r2SCAN+rVV10 with HSE06 band edges gives P63mc BeO(11-20) on I-42d CuAlS2(101) a valence offset (film less substrate) of -4.18 eV and a conduction offset (film less substrate) of 2.28 eV.

r2SCAN+rVV10 gives Pm-3m SrTiO3(100) on Fm-3m TbN(100) a work of separation of 1.39 J/m², a shortest distance across of 1.99 Å and an interface dipole of 1.47 eV.

r2SCAN+rVV10 predicts that CuGaTe2(110) deposited on CuInTe2(110) has a work of separation of 0.956 J/m², a shortest distance across of 2.57 Å and an interface dipole of 0.0681 eV.

HSE06 + SOC gives a GaAs1−xSbx (x = 0.5)/AlAs1−xSbx (x = 0.4375) heterostructure on a (001) InP substrate an electron barrier from the first layer into the second of 0.313 eV, a hole barrier from the first layer into the second of 0.498 eV, a calculated first layer's gap of 0.741 eV and a calculated second layer's gap of 1.55 eV.

r2SCAN+rVV10 with HSE06 band edges gives a CaIn2P2(10-10)/SrTiO3(110) heterostructure a valence offset (film less substrate) of 3.51 eV and a conduction offset (film less substrate) of 1.31 eV.

r2SCAN+rVV10 gives Nb(110) deposited on WTe2(001), lattice match 2 a work of separation of 1.56 J/m², a shortest distance across of 2.70 Å and a contact potential of -0.0212 eV.

HSE06 + SOC predicts that an InxGa1−xAs (x = 0.125)/AlxGa1−xAs (x = 0.4375) heterostructure on a (001) GaAs substrate has an electron barrier from the first layer into the second of 0.517 eV, a hole barrier from the first layer into the second of 0.310 eV, a calculated first layer's gap of 1.09 eV and a calculated second layer's gap of 1.92 eV.

r2SCAN+rVV10 with HSE06 band edges gives a PbF2(110)/PbS(110) heterostructure, lattice match 2 a valence offset (film less substrate) of -2.90 eV and a conduction offset (film less substrate) of 2.09 eV.

r2SCAN+rVV10 gives hexagonal MoS2(0001) deposited on AlPO4(0001) a work of separation of 0.306 J/m², a shortest distance across of 2.71 Å and an interface dipole of -0.772 eV.

r2SCAN+rVV10 with HSE06 band edges gives a rhombohedral Al2O3(01-12)/AlAsO4(01-12) heterostructure a valence offset (film less substrate) of 0.660 eV and a conduction offset (film less substrate) of 2.63 eV.

r2SCAN+rVV10 with HSE06 band edges gives a SnSe(100) (Pnma)/BeTe(110) heterostructure a valence offset (film less substrate) of 0.836 eV and a conduction offset (film less substrate) of -0.565 eV.

r2SCAN+rVV10 with HSE06 band edges gives Pm-3m PbTiO3(100) on F-43m YNiSb(100) a valence offset (film less substrate) of -2.56 eV and a conduction offset (film less substrate) of -0.253 eV.